{"compound": "Ga2Al2PSbAs2", "space_group": "Pm, no. 6", "method": "WC", "mixing energy relative to Ga2Al2PAs3 and Ga2Al2PSb3 in the Pmm2 structure [meV per atom]": 15.47}